Calculated properties

When MgAl2Se4 [I-42m] is calculated with r2SCAN+D3(BJ), the density is 3.788 g/cm³, the mean distance to the nearest neighbour is 2.423 Å, the lattice constant a is 5.430 Å, the lattice constant c is 11.72 Å and the shortest distance from Al to another atom is 2.402 Å. We ran DFT-r2SCAN on SrNiCu<sub>2</sub> [R3m, #160] and found that its density is 5.958 g/cm³, its mean distance to the nearest neighbour is 2.520 Å, its lattice constant a is 4.135 Å, its lattice constant c is 15.44 Å and its mean distance from the Sr site to its 2 nearest neighbours is 2.875 Å. When CsBeBr<sub>2</sub>Cl [Cmc2<sub>1</sub>, #36] is calculated with DFT-r2SCAN, the density is 3.431 g/cm³, the mean distance to the nearest neighbour is 2.407 Å, the lattice constant a is 7.600 Å, the lattice constant b is 14.18 Å, the lattice constant c is 6.056 Å and the mean distance from Cl to its nearest neighbour is 2.056 Å. When VRu<sub>3</sub>B [Pm-3m, #221] is calculated with DFT-r2SCAN, the density is 9.521 g/cm³, the mean distance to the nearest neighbour is 2.162 Å, the lattice constant a is 3.993 Å and the mean distance from the V site to its 12 nearest neighbours is 2.823 Å. When CdZn2Se3 [P3m1] is calculated with DFT-r2SCAN, the density is 5.381 g/cm³, the mean distance to the nearest neighbour is 2.484 Å, the lattice constant a is 4.097 Å, the lattice constant c is 20.38 Å and the mean distance from the Se site to its 4 nearest neighbours is 2.525 Å. We ran DFT-r2SCAN on CaZnGa<sub>2</sub>Si [Imm2, #44] and found that its density is 4.799 g/cm³, its mean distance to the nearest neighbour is 2.620 Å, its lattice constant a is 4.184 Å, its lattice constant b is 4.371 Å, its lattice constant c is 10.33 Å and its mean distance from the Zn site to its 4 nearest neighbours is 2.548 Å. We ran DFT-r2SCAN on Na<sub>2</sub>LiTlI<sub>4</sub> [Cmmm, #65] and found that its density is 4.588 g/cm³, its mean distance to the nearest neighbour is 3.167 Å, its lattice constant a is 9.342 Å, its lattice constant b is 13.05 Å, its lattice constant c is 4.542 Å and its mean distance from Na to its 6 nearest neighbours is 3.267 Å. We ran DFT-r2SCAN on Na<sub>2</sub>HgBr<sub>3</sub>Cl [Amm2, #38] and found that its density is 4.304 g/cm³, its mean distance to the nearest neighbour is 2.761 Å, its lattice constant a is 4.161 Å, its lattice constant b is 11.37 Å, its lattice constant c is 8.514 Å and its mean distance from Br to its 4 nearest neighbours is 2.920 Å. When Mo2GeSn [R-3m] is calculated with DFT-PBEsol, the density is 7.405 g/cm³, the mean distance to the nearest neighbour is 2.498 Å, the lattice constant a is 4.241 Å, the lattice constant c is 33.10 Å and the mean distance from the Mo site to its 4 nearest neighbours is 2.577 Å. When VW2NbSi4 [Pmm2] is calculated with DFT-r2SCAN, the density is 8.797 g/cm³, the mean distance to the nearest neighbour is 2.517 Å, the lattice constant a is 3.153 Å, the lattice constant b is 7.388 Å, the lattice constant c is 5.055 Å and the mean distance from the V site to its 12 nearest neighbours is 2.765 Å. We ran DFT-HSE06 on SrCaHf2O6 [Imm2] and found that its density is 7.257 g/cm³, its mean distance to the nearest neighbour is 2.142 Å, its lattice constant a is 5.767 Å, its lattice constant b is 8.050 Å, its lattice constant c is 5.724 Å and its mean distance from the Hf site to its 6 nearest neighbours is 2.081 Å. We ran DFT-r2SCAN on YTiHfIr2 [I-4m2] and found that its density is 11.36 g/cm³, its mean distance to the nearest neighbour is 2.724 Å, its lattice constant a is 4.332 Å, its lattice constant c is 10.90 Å and its mean distance from the Hf site to its 4 nearest neighbours is 2.609 Å.